| compound | symmetry | theory | result |
|---|---|---|---|
| BiBO3 | Pna21, #33 | r²SCAN shifted to the HSE06 gap | direct absorption onset at α = 1 μm⁻¹ 4.88 eV; calculated absorption threshold measured from the band-gap energy 0.06 eV; direct absorption onset at α = 10 μm⁻¹ 5.10 eV; absorption coefficient at 589 nm from direct transitions 0.00 per μm; maximum theoretical PV efficiency for a 0.5-micrometer-thick absorber (direct absorption only) 0.0 % |
| Ta5W6Mo | Immm | r2SCAN | E_f -0.1 eV atom⁻¹ |
| Y3Sc2Ag3 | Immm | r2SCAN | L* (CIELAB colour) 76; CIELAB a* 4; b* coordinate in CIELAB colour space 5; chroma in the CIE L*a*b* colour space 6 |
| TiNbSn | P63/mmc, #194 | r2SCAN | Sn 5p electron count per atom (filled states) 3.0; centre of gravity of the occupied Sn 5p states with respect to the Fermi energy -3.39 eV |